Computed values

PBEsol ΔSCF on r2SCAN+rVV10 geometries predicts that a C atom (in C4H8O; bonded to 3 H and C) of reacted butanal (turned into C5H11O (with CH3 from the slab, on Si)) on SiO$_{2}$(101) (α-cristobalite, OSiMe3: 2.4 nm⁻², OH: 2.4 nm⁻²) (surface coverage 0.61 nm⁻²) (remark: its lab check passed, but had no case like this; one of several forms of this termination; other products may be lower) has a core-level C 1s binding energy (from the vacuum level of the adsorbate-free surface, calibrated to one measured line) of 289.84 eV.